Computed values

inward migration of oxygen at the Al/Ni-terminated (110) surface of NiAl, most weakly bound O adatom at a coverage of 5.7 atoms/nm² (4 per cell), the rest remaining adsorbed, from its most stable surface site to its most stable subsurface site within 2.15 Å of the surface by RPBE + harmonic transition-state theory on rescaled rev-vdW-DF2 geometries and vibrations (remark: not checked against measurements; metastable, as a structure with another adatom moved lies lower; the saddle leads to a state with another adatom moved) → log₁₀(k/s⁻¹) at 200 °C -7.2, log₁₀(k/s⁻¹) at 300 °C -3.7, log₁₀(k/s⁻¹) at 400 °C -1.2
β-phase Si3N4 (0001) surface with areal densities of 6.0 NH2/nm² and 6.0 NH/nm², band of the C-C stretch of CH2 bonded to two C (mixed with the bend of CH bonded to two C and Ru; C-C stretch of CH bonded to two C and Ru; one mode per cell) at the reacting site after the step Ru(chd)(CO)3 → Ru(chd)(CO)2* + CO (chd = 1,3-cyclohexadiene), lateral cell size 1.5 nm² by rev-vdW-DF2 (remark: not checked against measurements; the product may have lower forms) → absolute IR intensity A per cell (E-field perpendicular to the surface) 0.1 km/mol
dissociative attachment process e + VCl3(NiPr2) → Cl⁻ + VCl2(NiPr2) in the gas phase by r²SCAN-D4//ωB97X-D3(BJ) (remark: not checked against measurements) → Eth (thermochemical, 0 K) 0.12 eV
BH2 adsorbed on Rh(111) precovered with 2.5 Me-amd per nm², 1.57 nm² cell, Me-amd: N,N'-dimethylacetamidinate by RPBE//rev-vdW-DF2 (remark: the same calculation in rev-vdW-DF2 missed its lab check on clean surfaces) → formation energy (reference species: BH3(g), H2(g)) -1.71 eV
a single Nb adatom on Pd(100) by DFT (PBEsol) (remark: the same calculation in r2SCAN+rVV10 missed its lab check on metal adatoms; one such structure, met by chance) → Ead from the free atom, after surface incorporation or rearrangement -9.320 eV
elimination of the cyclopentadienyl ligand from surface-bound Al(CH3CH(CH2)CH3)2(cyclopentadienyl), leaving Al(CH3CH(CH2)CH3)2* and cyclopentadienyl* on the Al-terminated (10-11) face of Ni2Al3 by harmonic transition-state theory on RPBE//rev-vdW-DF2 (remark: an adsorbate's ring lies on the surface, and has nearly left its metal) → log10(kf/s⁻¹) at 200 °C 11.9, log10(kf/s⁻¹) at 300 °C 12.1, log10(kf/s⁻¹) at 400 °C 12.2
clean tantalum (110) surface, ordered monolayer of the carboxylic acid C7HF5O2 (R-COOH → RCOO* + ½ H2, R = pentafluorophenyl), 2-molecule cell, 3.72 molecules/nm² by BEEF-vdW on rev-vdW-DF2 geometries (remark: not checked against measurements; a carboxylate has bent over, and binds through its carbon too) → average reaction energy per adsorbate (uncoated surface and gas as reference, negative = favourable) -3.28 eV
α-cristobalite SiO2(101) slab with 4.9 surface NH2 sites per nm², reaction N-H* + SiH(NMe2)3 → N-SiH(NMe2)2* + HNMe2 (first ligand exchange), periodic cell with a 1.63 nm² cross section by r²SCAN+rVV10 (remark: not checked against measurements; the surface is metastable, as it has a lower form) → E_ads before reaction (negative = bound) -0.86 eV, energy of reaction ΔEr (reactants and products both separated) -0.37 eV, reaction energy from separated reactants to separated products at the most favorable site found -0.53 eV, ΔE_rxn from separated reactants to products still adsorbed on the surface -0.87 eV, desorption energy of the gas-phase product 0.50 eV